DFT results

Calculations on a tetragonal tin monophosphide(100) slab (5.8 Å film) with PET-OMAD-S (machine-learned potential) yield a surface energy per unit area of 0.8 J m-2.
Calculations on a GaCo3(0001) slab [P63/mmc] (4.0 Å film) with WC yield a calculated E_gap of 0.0 eV.
With RPBE, we obtain for Ni4Ti4Si3Ge [Pm] (remark: doubtful: it includes the strain energy of another functional's geometry) a formation energy referenced to the Pnma phases of TiNiGe and TiNiSi of 0.040 meV per atom.
With WC, we obtain for a hexagonal yttria(0001) slab [P-3m1] (5.8 Å film) a calculated lowest direct bandgap of 4.173 eV. Experiment gives bulk Y2O3 (Ia-3) a band gap of 5.6 eV (approximate).
Calculations on neutral tin on the zinc site (Sn(Zn)) in Sn2ZnMgO6 [R3] (40-atom cell) with DFT-PBE yield a maximum host-atom displacement of 0.214 Å.
Calculations on the (10-10) surface of wurtzite GaP [P63mc] (6.7 Å film) with DFT-PBE yield an ionization potential of 5.3 eV. Experiment gives GaP (F-43m) an ionisation energy of 6.01 eV.
Calculations on a neutral palladium interstitial (Pd(i)) in PdTa2S6 [C2/m] (27-atom cell, from the pure elements) with DFT (LDA) (remark: doubtful: it includes the strain energy of another functional's geometry) yield an E_form of -0.2 eV.
With GW (G0W0@PBEsol), we obtain for Ga2AsBr [Pmn21] a calculated E_gap of 1.2 eV.
With HSE06@PBE, we obtain for a (11-20)-oriented surface of aluminum oxide (Al2O3) [R3m] (10.6 Å film) an ionization potential of 8.1 eV.
With DFT-PBEsol, we obtain for the (0001) surface of D019 Fe3Ge [P63/mmc] (8.3 Å film) a nearest-neighbor distance averaged over all atoms of 2.470 Å, a distance between the top and bottom atomic planes of the slab of 6.617 Å and a minimum atomic pair distance r_min of 2.445 Å.
With DFT-PBEsol, we obtain for antimony on the titanium site (Sb(Ti)) in cubic STO [Pm-3m] (1 in 7) a calculated widest gap in the density of states around EF of 2.245 eV and a calculated E_gap (HOMO-LUMO) of 0.000 eV. In the lab, undoped SrTiO3 (Pm-3m) shows a band gap of 3.2 eV (bulk).
Calculations on a Nb3TaO8(010) slab [Cmmm] (7.0 Å film) with MACE-MPA-0 (machine-learned potential) yield a surface energy per unit area of 0.8 J m-2.